amorphous InGaZnO4, O atom (bonded to 2 In and 1 Ga; 2.70 Å from the defect) at interstitial H (charge +1; as a hydroxyl; nearest metals Zn at 2.3 Å, Zn at 2.4 Å, Zn at 2.5 Å, In at 2.5 Å and In at 2.7 Å) by DFT (r2SCAN) (remark: not checked against measurements; a learned potential made the glass; without the cell's charged background, about 0.2 eV higher per unit of positive charge; with the core hole its sign may differ) → initial-state O 1s core-level binding energy shift relative to the O average in the defect-free film 0.12 eV, initial-state oxygen 1s core-electron binding energy minus that of the same atom without the defect -0.03 eV
amorphous In-Zn oxide (In:Zn = 1:3), O atom (bonded to 1 In and 3 Zn; 3.67 Å from the defect) at an O vacancy (charge +2; the missing O was bonded to 4 In; nearest metals In at 2.2 Å, In at 2.5 Å, In at 2.6 Å, In at 2.6 Å and Zn at 2.9 Å) by DFT (r2SCAN) (remark: not checked against measurements; a learned potential made the glass; without the cell's charged background, about 0.2 eV higher per unit of positive charge; with the core hole its sign may differ) → initial-state O 1s core-level binding energy shift relative to the O average in the defect-free film -0.53 eV, initial-state oxygen 1s core-electron binding energy minus that of the same atom without the defect -0.01 eV
amorphous mixed oxide of indium, gallium and zinc in the atomic proportions 1:3:2, O atom (bonded to 2 Ga and 2 Zn; 3.80 Å from the defect) at interstitial H (charge -1; as H on metal; nearest metals In at 1.8 Å, Zn at 2.2 Å, Zn at 2.9 Å, Zn at 2.9 Å and Ga at 3.1 Å) by DFT (r2SCAN) (remark: not checked against measurements; a learned potential made the glass; usually not the lowest form at this charge; includes a lasting rearrangement of the glass; without the cell's charged background, about 0.2 eV higher per unit of positive charge; with the core hole its sign may differ) → initial-state O 1s core-level binding energy shift relative to the O average in the defect-free film 0.48 eV, initial-state oxygen 1s core-electron binding energy minus that of the same atom without the defect -0.14 eV
amorphous indium gallium oxide with an atomic In:Ga ratio of 1:1, O atom (bonded to 2 In and 1 Ga; 2.99 Å from the defect) at an O vacancy (charge +2; the missing O was bonded to 1 In and 2 Ga; nearest metals Ga at 1.7 Å, Ga at 1.8 Å, In at 2.1 Å, Ga at 3.0 Å and Ga at 3.2 Å) by DFT (r2SCAN) (remark: not checked against measurements; a learned potential made the glass; without the cell's charged background, about 0.2 eV higher per unit of positive charge; with the core hole its sign may differ) → initial-state O 1s core-level binding energy shift relative to the O average in the defect-free film -0.43 eV, initial-state oxygen 1s core-electron binding energy minus that of the same atom without the defect 0.01 eV
amorphous mixed oxide of indium, gallium and zinc in the atomic proportions 3:1:2, O atom (bonded to 2 In and 1 Ga; 2.46 Å from the defect) at an O vacancy holding two H (charge 0; as two H on metals; the missing O was bonded to 4 In; nearest metals In at 1.9 Å, In at 2.2 Å, In at 2.4 Å, In at 2.4 Å and Ga at 3.4 Å) by DFT (r2SCAN) (remark: not checked against measurements; a learned potential made the glass; with the core hole its sign may differ) → initial-state O 1s core-level binding energy shift relative to the O average in the defect-free film 0.42 eV, initial-state oxygen 1s core-electron binding energy minus that of the same atom without the defect -0.04 eV